We ran r²SCAN+rVV10 on tetragonal Al4PtGe (space group P4/mmm, #123) and found that its formation energy from the elements is -0.50 eV atom⁻¹.
We ran HSE on trigonal ordered In0.5Al0.5P0.25Sb0.75 (space group P3m1, #156) and found that its formation energy from the elements is -0.27 eV atom⁻¹.
When tetragonal SnCdCuAgSe4 (space group I-4, #82) is calculated with HSE, the atomic volume is 26.5 A^3/atom.
We ran HSE on monoclinic AuAg2Ta3 (space group C2/m, #12) and found that its polycrystalline longitudinal sound velocity is 4.173 km s⁻¹, its polycrystalline transverse sound velocity is 2.034 km s⁻¹ and its Debye temperature from elastic constants is 263.0 K.
We ran HSE06+BSE on monoclinic NS (space group P2_1/c, #14) (at p = 6 GPa) (remark: doubtful: a label or description may not fit the structure that was computed) and found that its electron–hole binding energy of the lowest direct excitonic state is 0.406 eV.
We ran GGA-PBEsol on cubic Zn4YCa (space group F-43m, #216) and found that its lowest optical phonon frequency at Γ (imaginary shown as negative) is 113.7 cm-1, its electron-phonon coupling parameter is 0.374 and its conduction-electron mean free path at 300 K is 6.771 nm.
We ran r²SCAN on rhombohedral ordered Hg0.2Zn0.8Se0.4Te0.6 (space group R3m, #160) (+2.4% axial strain in the [11-20] direction) (remark: without LO-TO splitting) and found that its highest Γ-point phonon frequency is 218 cm-1.
We ran MACE-MPA-0 (machine-learned potential) on tetragonal NbZrGe2Sb2 (space group P4mm, #99) and found that its single-crystal elastic constant C44 is 92.48 GPa, its polycrystalline Poisson's ratio ν (Hill average) is 0.240, its polycrystalline longitudinal sound velocity is 5.784 km s⁻¹, its polycrystalline transverse sound velocity is 3.384 km s⁻¹ and its Debye temperature from elastic constants is 411.1 K.
When rhombohedral ScSr2 (space group R-3m, #166) is calculated with HSE, the Debye temperature from elastic constants is 140.8 K.
We ran PBEsol+DMFT on tetragonal PdNiPt8 (space group P4/m, #83) (biaxially strained by +0.8% in the (001) plane) and found that its computed band gap is 0.00 eV.
When rhombohedral AlNi2Fe2 (space group R-3m, #166) is calculated with optB86b-vdW, the formation energy from the elements is -0.22 eV atom⁻¹.
We ran LDA (VWN) on tetragonal PdPt3 (space group I4/mmm, #139) and found that its average DOS within approximately ±0.2 eV of the Fermi level is 1.849 states/eV per atom and its ⟨vF⟩ is 3.125 10⁵ m/s.
When tetragonal PtS (at p = 9 GPa) is calculated with HSEsol, the computed min. direct gap is 1.648 eV. In experiments on PtS (P42/mmc) at ambient pressure, the optical gap is 0.8 eV (298 K).
We ran GGA-PBEsol on monoclinic IrTl4O4 (space group C2/m, #12) and found that its polycrystalline transverse sound velocity is 1.052 km s⁻¹ and its Debye temperature from elastic constants is 129.5 K.
When InAl3P2Sb2 (space group Cm) is calculated with GGA-PBEsol, the atomic volume is 25.6 A^3/atom.
We ran r²SCAN+D3(BJ) on triclinic SAt (space group P-1, #2) (cell parameters taken from SeAt) and found that its computed band gap is 0.78 eV.